Relaxed structures from a DFT study of the reaction Ti(CH3CH(CH3)O)4* → Ti(CH3CH(CH3)O)3* + CH3CH(CH3)O* on Si-terminated C54-TiSi2(111) precovered with 13.2 H per nm²

They can include metastable forms and reference structures, such as a clean host or a free molecule. Learned potentials proposed many of the starting structures, and made any amorphous part.

A slab (H24Si64Ti32), relaxed in rev-vdW-DF2 with the first 40 atoms held:
120
Lattice="13.9682 0 0 -5.9337 13.0041 0 0 0 27.5" pbc="T T F"
Si 10.981 0.555 6
Si 1.509 2.181 6
Si 6.006 3.806 6
Si 10.502 5.432 6
Si 1.03 7.057 6
Si 5.526 8.683 6
Si -3.946 10.308 6
Si 0.551 11.934 6
Si 8.08 1.548 6.934
Si -1.392 3.174 6.934
Si 3.104 4.799 6.934
Si 7.601 6.425 6.934
Si -1.871 8.05 6.934
Si 2.625 9.676 6.934
Si 7.122 11.301 6.934
Si -2.35 12.927 6.934
Ti 13.449 0.798 7.256
Ti 3.977 2.423 7.256
Ti 8.473 4.049 7.256
Ti -0.999 5.674 7.256
Ti 3.498 7.3 7.256
Ti 7.994 8.925 7.256
Ti -1.478 10.551 7.256
Ti 3.019 12.176 7.256
Ti 6.051 0.165 8.19
Ti 10.548 1.791 8.19
Ti 1.076 3.416 8.19
Ti 5.572 5.042 8.19
Ti 10.068 6.667 8.19
Ti 0.597 8.293 8.19
Ti 5.093 9.918 8.19
Ti -4.379 11.544 8.19
Si 1.948 1.04 8.512
Si 6.445 2.666 8.512
Si 10.941 4.291 8.512
Si 1.469 5.917 8.512
Si 5.965 7.542 8.512
Si -3.506 9.168 8.512
Si 0.99 10.793 8.512
Si 5.486 12.419 8.512
Si 8.49 0.47 9.434
Si 13.024 2.058 9.419
Si 3.476 3.711 9.424
Si 8.031 5.312 9.412
Si -1.465 6.97 9.41
Si 3.074 8.571 9.39
Si 7.541 10.201 9.431
Si -1.904 11.82 9.424
Si 4.294 1.32 9.691
Si -0.676 4.553 9.713
Si 3.841 6.187 9.739
Si 8.334 7.801 9.7
Si -1.141 9.452 9.736
Si 3.354 11.079 9.688
Si 7.841 12.673 9.697
Si 8.836 2.936 9.759
Si 10.906 0.612 10.508
Si 5.91 3.892 10.467
Si 1 7.171 10.513
Si -4.039 10.358 10.495
Si 1.427 2.295 10.729
Si 10.462 5.491 10.652
Si 5.524 8.776 10.658
Si 0.538 12.057 10.731
Ti 1.349 9.64 10.944
Ti 6.781 1.554 11.035
Ti 1.773 4.799 11.029
Ti 6.287 6.35 11.012
Ti -3.118 8 11.017
Ti 5.837 11.267 10.998
Ti -3.69 12.845 10.962
Ti 11.321 3.074 11.059
Ti -1.175 5.812 11.889
Ti 7.904 8.959 11.946
Ti 2.959 12.24 11.93
Ti 13.449 0.822 11.971
Ti 3.861 2.452 11.965
Si 8.669 6.636 12.029
Ti 3.459 7.36 12.025
Si 3.697 9.87 11.951
Si 4.622 0.129 12.05
Ti 8.488 4.137 12.051
Ti -1.412 10.639 12.055
Si 9.132 1.76 12.215
Si 4.174 5.005 12.193
Si -0.622 8.308 12.188
Si 8.223 11.483 12.193
Si -0.294 3.392 12.27
H -2.166 7.259 12.514
Si 6.082 3.63 12.776
Si 1.067 6.635 12.833
Si -3.808 10.181 12.842
Si 11.099 0.592 12.871
H 3.872 10.97 13.139
Si 1.958 0.948 13.214
Si 5.968 7.543 13.211
Si 1.184 10.663 13.235
H -1.696 12.057 13.226
H 4.533 1.23 13.261
Si 11.025 4.183 13.279
H 8.622 7.718 13.256
H 7.633 12.506 13.329
H 2.544 2.422 13.415
H 8.765 2.82 13.392
H 9.562 4.916 13.447
H 3.787 6.056 13.379
H 4.475 8.2 13.414
H 6.598 9.002 13.396
H -1.26 9.219 13.372
H 0.463 1.382 13.523
H -2.199 5.559 13.538
H 2.227 7.499 13.546
H 1.761 12.136 13.467
H 7.304 4.357 13.571
H -0.273 11.069 13.612
H -0.035 3.5 13.761
H 2.272 0.299 14.531
H 1.546 9.963 14.513
H 11.176 3.594 14.65
H 6.163 6.953 14.578
